Computed values

Ru5Ni5IrCo (space group #44) by r2SCAN -> calculated density 11.84 g/cm^3, mean nearest-neighbour (NN) spacing 2.546 Å, lattice parameter a 3.617 Å, cell length b 11.01 Å, cell parameter along the c axis 7.399 Å, average bond length from Ir to its 12 closest atoms 2.606 Å
CaGe3 (space group I4/mmm) by PET-MAD-S 1.6 (machine-learned potential) -> volume per atom 20.9 Å3/atom
La2SnO5 (space group #55) by HSE06 -> computed smallest direct gap 3.885 eV
C14 Laves phase KNa2, neutral Na interstitial, 36-atom supercell, K-rich conditions by PET-MAD-S 1.6 (machine-learned potential) -> formation energy E_f 0.58 eV